Computed values

ZrTaSe2Te2 in P-3m1 by MS2 → density of states within about 0.4 eV of the Fermi energy 0.388 states/eV per atom
Pd6BBi2 in Fm-3m by DFT-r2SCAN → density of states within about 0.4 eV of the Fermi energy 0.570 states/eV per atom
ZrNiAuAl in P-6m2, neutral Au vacancy, 32-atom cell by DFT-HSE06 → density of states within about 0.4 eV of the Fermi energy 0.390 states/eV per atom
La3Rh2PtSn3 in P31m, neutral platinum-on-rhodium antisite, 27-atom cell by AM05 → density of states within about 0.4 eV of the Fermi energy 0.497 states/eV per atom
Nb5Au2 in I4/mmm, neutral gold-on-niobium antisite (next to 14 Nb), 35-atom cell by r2SCAN+SOC → density of states within about 0.4 eV of the Fermi energy 0.804 states/eV per atom
Ti5NbC3N3 in P3m1, fluorine substitutional on nitrogen (site 3 of 3), 1 in 12 by DFT-r2SCAN → density of states within about 0.4 eV of the Fermi energy 0.332 states/eV per atom
Sc2Te in I4/mmm, neutral Sc-on-Te antisite, 30-atom cell by r2SCAN+D3(BJ)-ATM+SOC → density of states within about 0.4 eV of the Fermi energy 0.931 states/eV per atom
HfSnSe2Te2 in P3m1, iodine substitutional on tellurium (next to 3 Sn), 1 in 8 by rev-vdW-DF2 → density of states within about 0.4 eV of the Fermi energy 0.313 states/eV per atom
Pt7Ag6 in R-3m by r2SCAN+SOC (remark: doubtful) → density of states within about 0.4 eV of the Fermi energy 0.488 states/eV per atom
Mg5La2Y in C2/m by DFT-HSE06 → density of states within about 0.4 eV of the Fermi energy 0.662 states/eV per atom
K2NbRuO6 in Fm-3m, neutral K vacancy, 30-atom cell by DFT-r2SCAN → density of states within about 0.4 eV of the Fermi energy 0.462 states/eV per atom
Ca2PdIn in P4/mmm, Pb substituting for In, 1 in 8 by HSEsol → density of states within about 0.4 eV of the Fermi energy 0.400 states/eV per atom
Pt3Ni2CuAl6 in P2/m, iron substitutional on nickel, 1 in 4 by SOGGA → density of states within about 0.4 eV of the Fermi energy 0.392 states/eV per atom, spin polarization near the Fermi level -2.54 %, maximum atom-resolved spin moment 0.977 μ_B
TiTaMo2 in P4/mmm, V substituting for Ta, 1 in 8 by DFT-r2SCAN → density of states within about 0.4 eV of the Fermi energy 1.172 states/eV per atom
Ba2Pt3ZnSi4 in P-4m2, neutral Si interstitial, 30-atom cell by HSE12s → density of states within about 0.4 eV of the Fermi energy 0.341 states/eV per atom
BaPd2Al3 in P6/mmm, nickel substitutional on palladium, 1 in 12 by DFT-r2SCAN → density of states within about 0.4 eV of the Fermi energy 0.609 states/eV per atom
Au2Bi3 in P63/mmc, indium substitutional on gold, 1 in 12 by DFT-HSE06 → density of states within about 0.4 eV of the Fermi energy 0.328 states/eV per atom
MnCu2Ga in P4/mmm, neutral Mn-on-Cu antisite, 32-atom cell by r2SCAN+rVV10 → density of states within about 0.4 eV of the Fermi energy 0.390 states/eV per atom, spin polarization near the Fermi level -7.30 %, total spin magnetic moment of the cell 4.065 μ_B, maximum atom-resolved spin moment 3.730 μ_B
Cu2ZnGeS2Te2 in Fmm2 by SG4 → density of states within about 0.4 eV of the Fermi energy 0.160 states/eV per atom
Ti3Rh3Pt3CuPd2 in P-1 by SCAN+rVV10 → density of states within about 0.4 eV of the Fermi energy 0.501 states/eV per atom
In3Sn3Se8 in R-3m by DFT (LDA) → density of states within about 0.4 eV of the Fermi energy 0.408 states/eV per atom
lanthanum cuprate in Cmce, barium substitutional on lanthanum, 1 in 8 by vdW-DF2 → density of states within about 0.4 eV of the Fermi energy 0.181 states/eV per atom
Y2Ni4AlSi3 in P-4m2, neutral aluminum-on-yttrium antisite, 30-atom cell by DFT-PBEsol → density of states within about 0.4 eV of the Fermi energy 0.564 states/eV per atom
Hf2TiTe6 in P-31m by rev-vdW-DF2 → density of states within about 0.4 eV of the Fermi energy 0.455 states/eV per atom, ΔH_mix relative to TiTe2 (P-3m1) and HfTe2 (P-3m1) 8.931 meV atom⁻¹